DFT results

| formula | system | theory | remark | result |
|---|---|---|---|---|
| gas-phase reaction ZrCl3(NEtMe) → ZrCl3(NHMe) + C2H4 | - | CCSD(T)//PBE0-D3(BJ) | not checked against measurements | reaction enthalpy at 298 K 88.6 kJ/mol |
| the first intermediate in the aqueous cleavage of the Ga-O bond of Ga(OH)F(H2O)-OGa(OH)2(H2O) (a cluster model of Ga2O3) by HF2⁻ | 3 further explicit waters, etchant at 1 mol/L, a path on which the metal first binds the new group; at this point: with the bond whole and a new group other than water on the metal | B3LYP-D4/C-PCM | - | Ga-O distance (bond to the leaving group) 1.995 Å |
| atomic N adsorbed on Ir(111), with a quarter layer of O in fcc hollows (2×2) | adsorbate density 0.98 nm^-2 | rev-vdW-DF2 | - | shortest bond from adsorbate N to surface Ir 1.93 Å |
| OH-terminated amorphous SiO₂ (4.1 OH nm⁻²) | reaction O-H* + Hf(NEtMe)4 → O-Hf(NEtMe)3* + HNEtMe (Hf(NEtMe)4 = tetrakis(ethylmethylamido)hafnium) at a full inhibitor layer of acetic acid (bound by AcOH + OH* → C2H3O2* + H2O; 3.4 per nm²), cell footprint 1.45 nm² | optB88-vdW//r²SCAN+rVV10 | not checked against measurements; one patch of a glass that a learned potential made; the slab has a lower form | reaction energy (from the separated reactants to the adsorbed products) -1.40 eV; reaction energy (from the separated reactants to the separated products) -1.24 eV |
| free-standing Hf₀.₅Zr₀.₅O₂ slab (parent phase: polar orthorhombic Pca21, orientation: (011), cation layers: 8) | polar axis [001], Hf planes alternating with Zr planes, adsorbed F⁻ (positive face) and F on O sites (negative face), each at a coverage of 1 per 37 Å² | PBEsol on r²SCAN+rVV10 geometries | not checked against measurements | surface energy (mean of both faces, relative to the crystal and free HF and H2O at 0 K) 0.89 J/m2; energy relative to the bulk monoclinic (P21/c) phase and free HF and H2O at 0 K 316.0 meV per cation; energy of the crystal that it was cut from relative to the bulk monoclinic (P21/c) phase 55.2 meV per cation; vacuum level at the polarization's positive face minus that at its negative face 1.90 eV |
| a-C:H with 36 at.% H (modeled as C₉₆H₅₄) | one CO molecule, one cell's permeation bottleneck, inside a ring of 17 C, center 1.63 Å from the nearest original glass atom position, tightest contact 2.03 Å from O to H | r²SCAN+rVV10 | the glass is a bond-switching model; for the intact gas, which may also react with the glass | length of the hop over the barrier 5.1 Å; largest net move of an atom of the glass in the hop over the barrier 0.3 Å; barrier of that single hop from its shallower side (at coarser settings) 0.91 eV; barrier of that single hop from its deeper side (at coarser settings) 1.23 eV |
| gaseous nacnac | name: the neutral radical of the N,N'-dimethyl-2,4-pentanediiminato ligand | PBE0-D3(BJ)//ωB97X-D3(BJ) | this method's mean absolute error is over its lab check's limit | adiabatic electron affinity 1.65 eV |
| CH₄ on clean Pt(111) | molecularly adsorbed at 0.94 per nm² | rev-vdW-DF2 | the same calculation in r2SCAN+rVV10 missed its lab check | adsorption energy (negative if bound) -0.15 eV |